First-principles data

When Co(acac)2 on α-Al2O3(0001) bearing 15.3 nm⁻² bridging OH (undissociated, 0.73 molecules/nm²) is calculated with RPBE-D3//r2SCAN+rVV10 (remark: not checked against measurements), the adsorption energy E_ads (negative = exothermic) is -1.72 eV.

We ran rev-vdW-DF2 on CH4 adsorbed on the Mo(321) surface precovered with 5.4 × 10^14 C atoms/cm² (simulation cell of 1.11 nm² in the surface plane) (remark: this method missed its lab check on clean surfaces; the surface itself rearranges; the layer rearranges into a lower form than its reference; the layer has a lower arrangement that the search missed) and found that its E_ads (negative if bound) is -0.43 eV.

We ran rev-vdW-DF2 on AlF3 adsorbed on Al/Rh-terminated RhAl(110) (remark: this method missed its lab check) and found that its E_ads (negative if bound) is -2.02 eV and its formation energy referenced to solid Al and gas-phase HF and H2 is -5.74 eV.

When the CH3CN/Ni(111) adsorption system is calculated with optB88-vdW//rev-vdW-DF2 (remark: the same calculation in rev-vdW-DF2 missed its lab check), the E_ads (negative if bound) is -1.47 eV and the formation energy relative to CH4(g), NH3(g) and H2(g) is 1.83 eV.

We ran RPBE-D3//r2SCAN+rVV10 on TiCl4 adsorption on AlN(0001) covered by OH on 0.75 and H2O on 0.25 of the top Al atoms (undissociated, 1.00 molecules/nm²) (remark: not checked against measurements; the slab has an unscreened polarization field; the surface is metastable, as it has a lower form; a bond of the surface opens) and found that its adsorption energy E_ads (negative = exothermic) is -0.22 eV.

When SiF4 adsorbed on the clean m-ZrO2(-111) surface (undissociated, 0.75 molecules/nm²) is calculated with r2SCAN+rVV10 (remark: not checked against measurements; at best metastable, as a reacted form is lower in r2SCAN+rVV10), the adsorption energy E_ads (negative = exothermic) is -2.00 eV.

When (1,3-cyclohexadiene)(methylcyclopentadienyl)iridium adsorbed on α-cristobalite SiO2(101) with 4.9 single silanols per nm² (undissociated, 0.61 molecules/nm²) is calculated with RPBE-D3//r2SCAN+rVV10 (remark: the same calculation in r2SCAN+rVV10 missed its lab check), the adsorption energy E_ads (negative = exothermic) is -0.87 eV.

When Ru(dmbd)(CO)3 adsorbed on Ru(0001) precovered with 1.3 dmbd per nm² (1.59 nm² cell, dmbd: 2,3-dimethylbutadiene) is calculated with rev-vdW-DF2 (remark: this method missed its lab check on clean surfaces; a ligand is bound by another atom than usual), the E_ads (negative if bound) is -3.73 eV.

When NiCp2 adsorbed on β-Si3N4(0001) with 6.0 NH2 and 6.0 NH per nm² (undissociated, 0.67 molecules/nm²) is calculated with RPBE-D3//r2SCAN+rVV10 (remark: not checked against measurements), the adsorption energy E_ads (negative = exothermic) is -0.52 eV.

When MoOCl4 on the Si-precovered (16.9 atoms nm⁻²), Si-terminated tetragonal MoSi2(112) surface (simulation cell of 1.24 nm² in the surface plane) is calculated with r2SCAN+rVV10//rev-vdW-DF2 (remark: the same calculation in rev-vdW-DF2 missed its lab check on clean surfaces; the surface itself rearranges; the layer rearranges into a lower form than its reference; the layer has a lower arrangement that the search missed), the E_ads (negative if bound) is -3.10 eV.

We ran r2SCAN+rVV10 on CO on the bare NiAl(110) surface (undissociated, 1.08 molecules/nm²) (remark: this method missed its lab check) and found that its adsorption energy E_ads (negative = exothermic) is -1.44 eV.

When HfCl4 adsorbed on the clean m-HfO2(-111) surface (undissociated, 0.76 molecules/nm²) is calculated with HSE06-D3//r2SCAN+rVV10 (remark: not checked against measurements; partly dissociated, with a bond stretched by over 18%), the adsorption energy E_ads (negative = exothermic) is -3.72 eV.

We ran HSE06-D3//r2SCAN+rVV10 on AlMe3 adsorbed on GaN(0001), with OH on three in four of the top Ga atoms and H2O on the rest (undissociated, 0.95 molecules/nm²) (remark: not checked against measurements; the slab has an unscreened polarization field; counts from the monomer, though the vapour can be largely dimers; the surface is metastable, as it has a lower form; at best metastable, as a reacted form is lower in r2SCAN+rVV10) and found that its adsorption energy E_ads (negative = exothermic) is -1.37 eV.

We ran ωB97M-V//r2SCAN+rVV10 on HCl adsorbed on the clean m-WO3(001) surface (undissociated, 0.92 molecules/nm²) (remark: not checked against measurements) and found that its adsorption energy E_ads (negative = exothermic) is -0.53 eV.

We ran RPBE-D3//r2SCAN+rVV10 on atomic O adsorbed on bare wurtzite ZnO(10-10) (coverage 0.75 per nm²) (remark: not checked against measurements; a bond of the surface opens) and found that its adsorption energy E_ads (negative = exothermic) is -1.88 eV and its E_ads (vs. ½ O2) is 1.02 eV.

We ran RPBE//rev-vdW-DF2 on adsorbed SiH2I2 on the Si-terminated (111) surface of CoSi2 at a preadsorbed Si coverage of 16.1 atoms nm⁻² (simulation cell of 1.12 nm² in the surface plane) (remark: the same calculation in rev-vdW-DF2 missed its lab check on clean surfaces) and found that its E_ads (negative if bound) is 0.24 eV and its ΔΔE_ads vs. clean surface (positive = weaker binding) is 0.01 eV.

We ran r2SCAN+rVV10 in VASP on F2 on Si(100)-(2×1) with each dimer atom capped by a single F (undissociated, 0.85 molecules/nm²) (remark: not checked against measurements; at best metastable, as a reacted form is lower in r2SCAN+rVV10) and found that its adsorption energy E_ads (negative = exothermic) is -0.24 eV.

When tricarbonyl(2,3-dimethylbutadiene)ruthenium adsorbed on TiN(111), with a full layer of O in the places of the next N (undissociated, 1.08 molecules/nm²) is calculated with r2SCAN+rVV10 (remark: not checked against measurements; an idealized termination), the adsorption energy E_ads (negative = exothermic) is -0.65 eV.

When H2O adsorbed on bare β-Ga2O3(010) (coverage 0.73 per nm², intact) is calculated with rev-vdW-DF2//r2SCAN+rVV10 (remark: the surface is metastable, as it has a lower form), the adsorption energy E_ads (negative = exothermic) is -1.53 eV.

When CO2 adsorbed on Ir(111) precovered with 9.7 O per nm² (1.03 nm² cell) is calculated with r2SCAN+rVV10//rev-vdW-DF2 (remark: the same calculation in rev-vdW-DF2 missed its lab check on clean surfaces; the search may have missed a lower arrangement of the layer), the E_ads (negative if bound) is -0.30 eV and the ΔΔE_ads vs. clean surface (positive = weaker binding) is -0.04 eV.

We ran r2SCAN+rVV10//rev-vdW-DF2 on the SiHCl3/W(110) adsorption system (remark: the same calculation in rev-vdW-DF2 missed its lab check; some starts fell apart, so it may be short-lived) and found that its E_ads (negative if bound) is -0.72 eV and its formation energy relative to HCl(g), SiH4(g) and H2(g) is -3.26 eV.

When HNEt2 adsorbed on bare NiSi(010), in the setting Pnma, whose b is the shortest axis (undissociated, 0.89 molecules/nm²) is calculated with r2SCAN+rVV10 (remark: not checked against measurements; the thin slab distorts; the surface is metastable, as it has a lower form), the adsorption energy E_ads (negative = exothermic) is -1.84 eV.

When atomic Cl adsorbed on fluorinated anatase TiO2(101), with 5.2 terminal F and 5.2 bridging F per nm² (0.86/nm² coverage) is calculated with HSE06-D3//r2SCAN+rVV10 (remark: not checked against measurements), the adsorption energy E_ads (negative = exothermic) is -0.19 eV and the E_ads (vs. ½ Cl2) is 1.13 eV.

When SiH3OCH(CH2N(CH3)2)(CH3)* on Cu(111) is calculated with rev-vdW-DF2 (remark: this method missed its lab check; some starts fell apart, so it may be short-lived), the E_ads (negative if bound) is -0.60 eV and the formation energy relative to CH4(g), NH3(g), H2O(g), SiH4(g) and H2(g) is 3.22 eV.

We ran r2SCAN+rVV10 on pyrrole adsorbed on bare RuAl(110) (undissociated, 1.00 molecules/nm²) (remark: this method missed its lab check) and found that its adsorption energy E_ads (negative = exothermic) is -1.78 eV.

We ran ωB97M-V//r2SCAN+rVV10 on HCl adsorbed on a free monolayer of h-BN (coverage 0.74 per nm², intact) (remark: not checked against measurements) and found that its adsorption energy E_ads (negative = exothermic) is -0.17 eV.

When atomic I adsorbed on Si-terminated C54-TiSi2(111) precovered with 8.8 Br per nm² (simulation cell of 1.36 nm² in the surface plane) is calculated with rev-vdW-DF2 (remark: this method missed its lab check on clean surfaces; the surface itself rearranges; the layer has a lower arrangement that the search missed; the search may have missed a lower arrangement of the layer; may include a further rebuilding of the surface; the layer is metastable), the E_ads (negative if bound) is -1.80 eV and the ΔΔE_ads vs. clean surface (positive = weaker binding) is 0.66 eV.

We ran r2SCAN+rVV10 on SiF4 on clean amorphous InGaZnO4 (undissociated, 0.86 molecules/nm²) (remark: not checked against measurements; one small patch, and a learned potential made the glass) and found that its adsorption energy E_ads (negative = exothermic) is -2.02 eV.

When SiCl3OH on the Si-terminated (110) surface of Mo5Si3 is calculated with optB88-vdW//rev-vdW-DF2 (remark: the same calculation in rev-vdW-DF2 missed its lab check), the E_ads (negative if bound) is -0.59 eV and the E_f (vs. H2O(g), SiH4(g), HCl(g), H2(g)) is -3.99 eV.

When Zr(NMe2)4 adsorbed on hydroxylated hexagonal La2O3(0001), with 10.0 OH per nm² (undissociated, 0.83 molecules/nm²) is calculated with ωB97M-V//r2SCAN+rVV10 (remark: not checked against measurements; one of several forms of this termination; the surface is metastable, as it has a lower form), the adsorption energy E_ads (negative = exothermic) is -2.21 eV.